compound  space group  system  method  cell volume per atom [A^3/atom]
rhombohedral Bi$_{8}$Te$_{3}$  R$\bar{3}$m  uniaxial strain ε = -3% along [0001]  rev-vdW-DF2  35
cubic CsSrH$_{3}$  Pm$\bar{3}$m  uniaxial strain ε = -1% along [001]  PET-OMat-S (machine-learned potential)  23
orthorhombic La$_{3}$Pt$_{2}$Ge$_{2}$  Immm  -  PBEsol  25
orthorhombic AgCu$_{4}$NiSn$_{2}$  Pmm2  -  MACE-MPA-0 (machine-learned potential)  15
In4PAsSb2  Ama2  -  PBEsol  31
hexagonal FeCoSi  P6$_{3}$/mmc  -  r2SCAN  11
CuPdAu2In  P3m1  -  PBEsol  18
tetragonal Nb$_{5}$Ru  P4/mmm  -  r2SCAN  17